Crystal  Symmetry  Method  Result
AgGaAl2  R-3m  r2SCAN  Vzz at the Al nucleus -0.97 ×10²¹ V/m²; EFG asymmetry (Al) 0.00; absolute value of eQV_zz/h at the aluminum nucleus 3.43 MHz; highest nuclear quadrupole resonance frequency of aluminum 1.03 MHz
monoclinic ordered Cs1.5Na0.5ZnSn  Pm, No. 6  r2SCAN  electron effective mass for density of states calculations 1.6 m_0; NC (300 K) 5.2e+19 per cm³; energy offset of the second conduction band from the first 0.52 eV; hole mass 1.7 m_0; hole DOS effective mass 2.0 m_0; valence band effective density of states Nv at room temperature 7.3e+19 per cm³
orthorhombic B7RhY3  Cmcm, No. 63  r2SCAN  stiffness coefficient c44 153 GPa; stiffness coefficient c55 144 GPa; stiffness coefficient c66 137 GPa
orthorhombic BaF22Ru2Xe5  Fmmm, No. 69  r2SCAN  me*[100] 35 m_0
monoclinic O12S3Y2  C2/c, No. 15  HSE06  computed VBM–CBM gap 7.38 eV
hexagonal ordered Hf0.75Zr0.25  P63/mmc, No. 194  r2SCAN  λ at the reflectance dip 650 nm; reflectivity at the dip 55 %
tetragonal AgCdCuS4Si  I-4, No. 82  r2SCAN  NN Si–S separation 2.14 Å; NN Cu–S separation 2.30 Å; NN Ag–S separation 2.53 Å; NN Cd–S separation 2.57 Å
hexagonal Ag3Zn  P63/mmc, No. 194  r2SCAN  Ag 4d projected DOS at the Fermi level (states/eV per Ag atom) 0.036; Zn 3d projected DOS at the Fermi level (states/eV per Zn atom) 0.004